Tb(OH)2Br (P21/m) | r2SCAN+rVV10 shifted to the HSE06 gap (remark: 4f levels left out) | photon energy hν at the 1 per micron onset of direct absorption 5.97 eV | calculated absorption onset energy minus bandgap 0.77 eV | photon energy hν at the 10 per micron onset of direct absorption 6.32 eV | direct absorption coefficient at 589 nm 0.00 per μm | ideal solar cell efficiency for a 0.5 μm thick absorber with direct absorption only 0.0 %
FeBi2 (I4/mcm) | r2SCAN | absolute local spin moment on Fe including SOC 2.98 μ_B
Sc5Zr4N10 (C2/m) | r2SCAN | elastic modulus c46 -4.3 GPa
Y3RhAg2 (Cmmm) | r2SCAN | volume-specific absorption cross-section σ_abs/V of a small sphere in H₂O (400–700 nm) 29 μm²/μm³ | volume-specific absorption cross-section σ_abs/V of a small sphere in H₂O (700–1350 nm) 8.1 μm²/μm³
RbGaAl2I8 (P-3) | r2SCAN+rVV10 | iodine 5p occupation number per atom 5.3 | mean energy of the filled iodine 5p states measured from the valence band edge -1.98 eV
Na2CuHgF8 (P-1) | r2SCAN shifted to the HSE06 gap | long-wavelength limit of the optical refractive index n∞ 1.69 | high-frequency dielectric constant ε∞ 2.86 | n(589 nm) 1.77 | static electronic birefringence 0.407 | double refraction for 589 nm light 0.493 | photon energy hν at the 1 per micron onset of direct absorption 2.74 eV
Sr3Ge2Si2 (Immm) | r2SCAN | Fermi-level DOS projected onto Sr 4d orbitals (per eV per Sr atom) 0.56 | Fermi-level DOS projected onto Ge 4s orbitals (per eV per Ge atom) 0.048 | Fermi-level DOS projected onto Ge 4p orbitals (per eV per Ge atom) 0.24 | Fermi-level DOS projected onto Si 3p orbitals (per eV per Si atom) 0.40
TiInBi (Ima2) | r2SCAN | calculated E_gap 0.00 eV